the reaction SiH2Cl2* → SiH2Cl* + Cl* on Si-terminated NiSi2(111) precovered with 7.8 CO per nm², 1.15 nm² cell
functional: harmonic transition-state theory on optB88-vdW//rev-vdW-DF2
remark: the same calculation in rev-vdW-DF2 missed its lab check on clean surfaces' barriers; the surface itself rearranges; the layer rearranges into a lower form than its reference; an adsorbed state may be short-lived; the layer has a lower arrangement that the search missed; counts from the reactant's rearranged layer; the top may be too high, as its layer is in a higher form than the reactant's; the layer is metastable
log10 of the forward rate constant in s⁻¹ (200 °C): 4.9
log10 of the forward rate constant in s⁻¹ (300 °C): 6.1
log10 of the forward rate constant in s⁻¹ (400 °C): 7.0

the reaction IrCp(CO)2* + O* → Ir(CO)2* + cyclo[CH(O)CHCHCHCH]* on Ir(111) precovered with 5.0 O per nm², 1.61 nm² cell
functional: harmonic transition-state theory on optB88-vdW//rev-vdW-DF2
remark: the same calculation in rev-vdW-DF2 missed its lab check on clean surfaces' barriers; an adsorbate's ring lies on the surface, and has nearly left its metal; the barrier may be too low, as DFT didn't follow the whole path; DFT didn't follow the whole path; may be too fast, as any rise to the separated fragments isn't counted
log10 of the forward rate constant in s⁻¹ (200 °C, per site at unit coverages): 0.5
log10 of the forward rate constant in s⁻¹ (300 °C, per site at unit coverages): 2.8
log10 of the forward rate constant in s⁻¹ (400 °C, per site at unit coverages): 4.5